First-principles data

crystal & space group & theory & net magnetic moment [μB/atom] \\
\hline
MoVSr$_{2}$O$_{6}$ & Fmm2 & r²SCAN+U & 0.00 \\